K2O4RbRe (space group I-4, tetragonal) (+1.6% biaxial strain parallel to (001)) was studied in r2SCAN (remark: without LO-TO splitting), where its highest phonon wavenumber at q = 0 (without LO–TO splitting) equals 854 cm⁻¹.
Within r2SCAN, Ca2NiRh3 (space group R-3m, rhombohedral) (+1% uniaxial deformation along [1-100]) (remark: without LO-TO splitting) is found to have a highest phonon wavenumber at q = 0 (without LO–TO splitting) of 255 cm⁻¹.